DFT results

formula	symmetry	case	functional	remark	average distance between the defect C atom and 4 neighboring Ga atoms [Å]
zinc-blende GaAs	F-43m	C on As's site next to Ga on As's site, charge -1, Cs symmetry	PBEsol at r²SCAN's lattice	the structure may be metastable in r2SCAN; may depend on the cell's size and k-points	2.034